First-principles data

Q: What does harmonic transition-state theory on optB88-vdW//rev-vdW-DF2 give for the reaction Ru(Me-amd)2(CO)2* → Ru(CH3NC(CH3)NCH2)(Me-amd)(CO)2* + H* on Ru(10-11) (Me-amd: N,N'-dimethylacetamidinate) (remark: the same calculation in rev-vdW-DF2 missed its lab check on barriers)?
A: The log10 of the rate constant of the forward reaction in s⁻¹ at 200 °C is 7.4, the log10 of the rate constant of the forward reaction in s⁻¹ at 300 °C is 8.2, the log10 of the rate constant of the forward reaction in s⁻¹ at 400 °C is 8.7, the log10 of the backward rate constant in site⁻¹ s⁻¹ at 300 °C and unit coverages is 4.4 and the common logarithm of the reaction probability per molecule striking the surface from the gas at 300 °C is 0.0.

Task: estimate the harmonic transition-state theory on rev-vdW-DF2 result for CHCHCHCHCHO* dissociation to CHCCHCHCHO* + H* at the (110) surface of molybdenum (remark: this method missed its lab check on barriers).
Answer: log10 of the rate constant of the forward reaction in s⁻¹ at 200 °C 10.9, log10 of the rate constant of the forward reaction in s⁻¹ at 300 °C 11.4, log10 of the rate constant of the forward reaction in s⁻¹ at 400 °C 11.8 and log10 of the backward rate constant in site⁻¹ s⁻¹ at 300 °C and unit coverages 4.1